DFT (r2SCAN) run on thiospinel NiRh2S4 finished: volume = 16.1 Å³ per atom
DFT (r2SCAN) run on F11LiSrZr2 [C2/m] finished: volume = 15.0 Å³ per atom